First-principles data

When a (114)-oriented surface of Cu3Au4In [I4/mmm] is calculated with r2SCAN, the γ_surf is 0.94 J/m2. When a (10-14)-oriented surface of Zr2C [R-3m] is calculated with r2SCAN, the γ_surf is 1.80 J/m2. We ran r2SCAN+rVV10 on the (100) surface of Ca3PdN [Pm-3m] and found that its γ_surf is 0.83 J/m2. We ran r2SCAN on a (101)-oriented surface of Ba2La2O5 [Pnma] and found that its γ_surf is 0.73 J/m2. We ran r2SCAN+rVV10 on the (001) surface of Sr(PF6)2 [P-4m2] and found that its γ_surf is 0.08 J/m2. We ran r2SCAN on the (10-10) surface of Hf2RuAl3 [P63/mmc] and found that its γ_surf is 1.83 J/m2. When a (110)-oriented surface of TbTi2Ga4 [I4/mmm] is calculated with r2SCAN, the γ_surf is 1.51 J/m2. We ran r2SCAN on a (11-20)-oriented surface of SrY2O [R-3m] (remark: perhaps lowered by a distortion) and found that its γ_surf is 0.50 J/m2. We ran r2SCAN+rVV10 on a (100)-oriented surface of CuIn5O8 [F-43m] and found that its γ_surf is 0.88 J/m2. We ran r2SCAN on a (100)-oriented surface of CaBi2Se4 [P2/m] and found that its γ_surf is 0.24 J/m2. When a (110)-oriented surface of YNi4Pt [Cmmm] is calculated with r2SCAN, the γ_surf is 2.08 J/m2. When a (01-12)-oriented surface of rhombohedral GeSe [R3m] is calculated with r2SCAN+D4, the γ_surf is 0.32 J/m2.